Simulation summary

DFT-r2SCAN run on YAlTiO5 in Pbam finished: rms displacement at 298 K (Ti, a) = 0.054 Å, rms displacement at 298 K (Ti, b) = 0.057 Å, rms displacement at 298 K (Ti, c) = 0.056 Å, rms displacement at 298 K (O, a) = 0.077 Å, rms displacement at 298 K (O, b) = 0.071 Å, rms displacement at 298 K (O, c) = 0.066 Å
DFT-r2SCAN run on Zr2FePdBi2 in I-42d finished: rms displacement at 298 K (Bi, c) = 0.070 Å, rms displacement at 298 K (Bi, perpendicular to c) = 0.071 Å